Ba4CuAsS3 (space group P63/mmc), neutral As vacancy, As-rich | r2SCAN | energy of formation: 3.95 eV
Mg6B14O26(SO4) (space group R3) | PBEsol | calculated Eg^dir: 4.89 eV
TiFeIrAl (space group F-43m) | r2SCAN | volumetric mass density: 10.20 g/cm^3 | E_compound − E_competing phases: -61 meV atom⁻¹ | E_coh: 5.81 eV per atom
CaCuSF (space group P4/nmm) | r2SCAN | volumetric mass density: 4.28 g/cm^3 | E_compound − E_competing phases: 3 meV atom⁻¹ | E_coh: 4.74 eV per atom